First-principles data

polar orthorhombic (Pca21) ZrO2 with Ce on 6.25% of the cation sites, clamped to the polar phase's (001) plane at +3% biaxial strain, in its own lowest orientation, one quasi-random Zr30Ce2O64 cell
functional: r2SCAN+rVV10
remark: not checked against measurements
short lattice constant of the pseudocubic cell: 4.995 angstrom
pseudocubic lattice parameter b_pc, with a_pc ≤ b_pc ≤ c_pc: 5.240 angstrom
longest pseudocubic lattice parameter: 5.447 angstrom

ZrO2 + 3.12 at.% Sr + 6.25 at.% Ta (cation basis), orthorhombic Pbca, antipolar, fully relaxed, single Zr29Ta2SrO64 SQS
functional: DFT-PBEsol
remark: not checked against measurements
short lattice constant of the pseudocubic cell: 5.028 angstrom
pseudocubic lattice parameter b_pc, with a_pc ≤ b_pc ≤ c_pc: 5.080 angstrom
longest pseudocubic lattice parameter: 5.252 angstrom

Ag-substituted Pbca Hf0.5Zr0.5O2 (antipolar orthorhombic), Ag/(all cations) = 6.25%, compensating O vacancy site fraction = 4.69%, fully relaxed, single Hf15Zr15Ag2O61 SQS
functional: DFT-PBEsol
remark: not checked against measurements
short lattice constant of the pseudocubic cell: 4.996 angstrom
pseudocubic lattice parameter b_pc, with a_pc ≤ b_pc ≤ c_pc: 5.104 angstrom
longest pseudocubic lattice parameter: 5.231 angstrom

antipolar o-ZrO2 (Pbca) with uncompensated V_O on 3.12% of O sites, clamping: polar-phase (111) plane at 0% biaxial strain, orientation: lowest in energy for this phase, cell: Zr32O62
functional: DFT (LDA)
remark: not checked against measurements
short lattice constant of the pseudocubic cell: 4.998 angstrom
pseudocubic lattice parameter b_pc, with a_pc ≤ b_pc ≤ c_pc: 5.008 angstrom
longest pseudocubic lattice parameter: 5.213 angstrom